crystal & case & functional & remark & result \\
\hline
adsorbate-free GaSb(110) & reaction Mg (adatom) + Ga (top layer) → Mg (top layer) + Ga (adatom) (an adatom's exchange into the top layer), slab model with a 1.58 nm² lateral cell & RPBE//r2SCAN+rVV10 & not checked against measurements & activation energy 0.60 eV; reverse activation energy 0.42 eV; effective energy barrier (largest climb from any state to any later state on the path) 0.63 eV \\
Si0.5Ge0.5(100)-(2×1), with one H on each dimer atom & reaction Si-H* + Si2H6 → Si-SiH2(SiH3)* + H2, 1.22 nm² cell & rev-vdW-DF2//r2SCAN+rVV10 & r2SCAN+rVV10 missed its lab check on barriers; one random arrangement of the alloy; other bonds change too & E$_{a}$ from the adsorbed state 1.98 eV; transition-state energy referenced to the reactants at infinite separation 1.63 eV \\
H-covered Si$_{0.75}$Ge$_{0.25}$(001) 2×1 surface, epitaxially strained by −1.0% to match Si & reaction H* + H* → H2(g) (recombinative desorption) at the two atoms of one dimer (Si-H and Ge-H), slab model with a 2.36 nm² lateral cell & ωB97M-V//r2SCAN+rVV10 & r2SCAN+rVV10 missed its lab check on barriers; a higher saddle may lie on the way; one random arrangement of the alloy; other bonds change too; the surface rearranged as it relaxed & activation energy 2.53 eV; reverse barrier from the adsorbed products 0.66 eV \\
α-cristobalite SiO$_{2}$(101) with 4.9 Q3 silanols (single Si-OH) per nm² & reaction O-AlMe(OiPr)* → O-AlHMe* + Me2C=O (β-hydride elimination; following O-H* + AlMe2(OiPr) → O-AlMe(OiPr)* + CH4; the grafted Al is bonded to one O and one OH of the surface), slab model with a 1.63 nm² lateral cell & ωB97M-V//r2SCAN+rVV10 with a CCSD(T) cluster correction & not checked against measurements; a higher saddle may lie on the way & activation energy 2.62 eV; reverse barrier from the adsorbed products 0.68 eV; ΔE‡_overall, largest rise from any state to a subsequent one, desorption step included 2.76 eV \\